Computed values

| Compound | Space group | Method | Result |
|---|---|---|---|
| monoclinic Au6ZnGe2 | C2/m, #12 | r2SCAN meta-GGA | germanium 4p occupation number per atom 2.8; centre of gravity of the occupied Ge 4p states with respect to the Fermi energy -4.17 eV |
| MnFe4Ru | F-43m | r2SCAN meta-GGA | manganese 3d occupation number per atom 5.4; centre of gravity of the occupied Mn 3d states with respect to the Fermi energy -3.49 eV; iron 3d occupation number per atom 6.8; centre of gravity of the occupied Fe 3d states with respect to the Fermi energy -2.61 eV; ruthenium 4d occupation number per atom 7.5; centre of gravity of the occupied Ru 4d states with respect to the Fermi energy -2.14 eV |
| tetragonal Ca5Ag4Al | P4/mmm, #123 | r2SCAN meta-GGA | silver 4d occupation number per atom 9.9; centre of gravity of the occupied Ag 4d states with respect to the Fermi energy -4.99 eV; aluminum 3p occupation number per atom 3.0; centre of gravity of the occupied Al 3p states with respect to the Fermi energy -1.37 eV |
| tetragonal Fe4Pt15Cu | P4/mmm, #123 | r2SCAN meta-GGA | iron 3d occupation number per atom 6.3; centre of gravity of the occupied Fe 3d states with respect to the Fermi energy -4.19 eV; platinum 5d occupation number per atom 9.0; centre of gravity of the occupied Pt 5d states with respect to the Fermi energy -3.63 eV; copper 3d occupation number per atom 9.7; centre of gravity of the occupied Cu 3d states with respect to the Fermi energy -2.25 eV |
| Zr3CuZn2 | P4/mmm | r2SCAN meta-GGA | zirconium 4d occupation number per atom 3.4; centre of gravity of the occupied Zr 4d states with respect to the Fermi energy -1.70 eV; copper 3d occupation number per atom 9.6; centre of gravity of the occupied Cu 3d states with respect to the Fermi energy -3.21 eV; zinc 3d occupation number per atom 9.9; centre of gravity of the occupied Zn 3d states with respect to the Fermi energy -7.24 eV |
| trigonal Sc3Zn2Ga | P-3m1, #164 | r2SCAN meta-GGA | gallium 4p occupation number per atom 3.0; centre of gravity of the occupied Ga 4p states with respect to the Fermi energy -2.26 eV |
| orthorhombic NaEuSiO4 | Pnma, #62 | r2SCAN meta-GGA | europium 5d occupation number per atom 1.1; mean energy of the filled europium 5d states measured from the valence band edge -3.07 eV; europium 4f occupation number per atom 6.2; mean energy of the filled europium 4f states measured from the valence band edge -0.95 eV; silicon 3p occupation number per atom 0.9; mean energy of the filled silicon 3p states measured from the valence band edge -4.03 eV |
| trigonal BaInCr2O8 | P-3, #147 | r2SCAN+U | chromium 3d occupation number per atom 3.9; centre of gravity of the occupied Cr 3d states with respect to the Fermi energy -5.75 eV; oxygen 2p occupation number per atom 4.8; centre of gravity of the occupied O 2p states with respect to the Fermi energy -4.48 eV |
| tetragonal Nb2VIn | P4/mmm, #123 | r2SCAN meta-GGA | niobium 4d occupation number per atom 4.3; centre of gravity of the occupied Nb 4d states with respect to the Fermi energy -2.02 eV; vanadium 3d occupation number per atom 3.9; centre of gravity of the occupied V 3d states with respect to the Fermi energy -1.46 eV; indium 5s occupation number per atom 1.0; centre of gravity of the occupied In 5s states with respect to the Fermi energy -6.47 eV |
| monoclinic Y5Sc4Mg | P2/m, #10 | r2SCAN meta-GGA | yttrium 4d occupation number per atom 2.3; centre of gravity of the occupied Y 4d states with respect to the Fermi energy -1.04 eV; scandium 3d occupation number per atom 1.7; centre of gravity of the occupied Sc 3d states with respect to the Fermi energy -0.85 eV |
| orthorhombic C8H12MnN2O4S | Pmc2_1, #26 | r2SCAN+rVV10 | carbon 2p occupation number per atom 2.8; mean energy of the filled carbon 2p states measured from the valence band edge -5.62 eV; oxygen 2p occupation number per atom 4.9; mean energy of the filled oxygen 2p states measured from the valence band edge -4.86 eV; sulfur 3p occupation number per atom 1.2; mean energy of the filled sulfur 3p states measured from the valence band edge -8.05 eV |
| tetragonal Rb2RaTa2O7 | I4/mmm, #139 | r2SCAN meta-GGA | rubidium 4p occupation number per atom 6.0; mean energy of the filled rubidium 4p states measured from the valence band edge -9.34 eV; tantalum 5d occupation number per atom 2.4; mean energy of the filled tantalum 5d states measured from the valence band edge -3.42 eV; oxygen 2p occupation number per atom 5.0; mean energy of the filled oxygen 2p states measured from the valence band edge -2.08 eV |
| Cu3Sn4O12 | Im-3 | r2SCAN meta-GGA | copper 3d occupation number per atom 9.1; centre of gravity of the occupied Cu 3d states with respect to the Fermi energy -3.37 eV; tin 5s occupation number per atom 0.6; centre of gravity of the occupied Sn 5s states with respect to the Fermi energy -7.87 eV; tin 5p occupation number per atom 0.9; centre of gravity of the occupied Sn 5p states with respect to the Fermi energy -5.24 eV |
| orthorhombic CsNd2Ag3Te5 | Cmcm, #63 | r2SCAN+rVV10 | cesium 5p occupation number per atom 6.0; mean energy of the filled cesium 5p states measured from the valence band edge -8.64 eV; silver 4d occupation number per atom 9.9; mean energy of the filled silver 4d states measured from the valence band edge -4.28 eV; neodymium 5d occupation number per atom 2.0; tellurium 5s occupation number per atom 1.8 |
| tetragonal YPt7Si2 | I4/mmm, #139 | r2SCAN meta-GGA | yttrium 4d occupation number per atom 2.2; centre of gravity of the occupied Y 4d states with respect to the Fermi energy -3.42 eV; platinum 5d occupation number per atom 9.0; centre of gravity of the occupied Pt 5d states with respect to the Fermi energy -3.60 eV; silicon 3p occupation number per atom 2.8; centre of gravity of the occupied Si 3p states with respect to the Fermi energy -5.39 eV |
| rhombohedral La2MnSnO6 | R-3, #148 | r2SCAN+U | tin 5s occupation number per atom 0.6; mean energy of the filled tin 5s states measured from the valence band edge -7.99 eV; tin 5p occupation number per atom 0.8; mean energy of the filled tin 5p states measured from the valence band edge -5.45 eV; oxygen 2p occupation number per atom 5.0; mean energy of the filled oxygen 2p states measured from the valence band edge -3.71 eV |
| orthorhombic CaNi2Cu10 | Fmmm, #69 | r2SCAN meta-GGA | nickel 3d occupation number per atom 9.0; centre of gravity of the occupied Ni 3d states with respect to the Fermi energy -1.67 eV; copper 3d occupation number per atom 9.8; centre of gravity of the occupied Cu 3d states with respect to the Fermi energy -3.02 eV |
| monoclinic Ga4O3(BO3)2 | C2/m, #12 | r2SCAN meta-GGA | gallium 4s occupation number per atom 0.5; mean energy of the filled gallium 4s states measured from the valence band edge -6.00 eV; gallium 4p occupation number per atom 0.7; mean energy of the filled gallium 4p states measured from the valence band edge -3.89 eV; boron 2p occupation number per atom 1.0; mean energy of the filled boron 2p states measured from the valence band edge -4.25 eV |
| tetragonal ordered SrIn2.5Al1.5 | P-4m2, #115 | r2SCAN meta-GGA | indium 5s occupation number per atom 1.1; centre of gravity of the occupied In 5s states with respect to the Fermi energy -6.04 eV; indium 5p occupation number per atom 2.3; centre of gravity of the occupied In 5p states with respect to the Fermi energy -3.21 eV; aluminum 3p occupation number per atom 2.4; centre of gravity of the occupied Al 3p states with respect to the Fermi energy -3.12 eV |
| ScZrRuAg | P4mm | r2SCAN meta-GGA | silver 4d occupation number per atom 9.7; centre of gravity of the occupied Ag 4d states with respect to the Fermi energy -5.40 eV |
| monoclinic C4H18CaCl2O8 | C2/c, #15 | r2SCAN+rVV10 | hydrogen 1s occupation number per atom 0.5; mean energy of the filled hydrogen 1s states measured from the valence band edge -5.40 eV; carbon 2p occupation number per atom 2.6; mean energy of the filled carbon 2p states measured from the valence band edge -4.61 eV; oxygen 2p occupation number per atom 4.9; mean energy of the filled oxygen 2p states measured from the valence band edge -3.46 eV |
| orthorhombic RbCu2Br3 | Cmcm, #63 | r2SCAN+rVV10 | rubidium 4p occupation number per atom 6.0; mean energy of the filled rubidium 4p states measured from the valence band edge -10.94 eV; copper 3d occupation number per atom 9.9; mean energy of the filled copper 3d states measured from the valence band edge -1.05 eV; bromine 4p occupation number per atom 5.6; mean energy of the filled bromine 4p states measured from the valence band edge -3.57 eV |
| cubic Cs2AgPdF6 | Fm-3m, #225 | r2SCAN meta-GGA | fluorine 2p occupation number per atom 5.7; centre of gravity of the occupied F 2p states with respect to the Fermi energy -4.16 eV |
| tetragonal Ag2CoBr4 | I-42m, #121 | r2SCAN+U+rVV10 | silver 4d occupation number per atom 9.9; mean energy of the filled silver 4d states measured from the valence band edge -2.10 eV; cobalt 3d occupation number per atom 7.3; mean energy of the filled cobalt 3d states measured from the valence band edge -3.75 eV; bromine 4p occupation number per atom 5.5; mean energy of the filled bromine 4p states measured from the valence band edge -2.39 eV |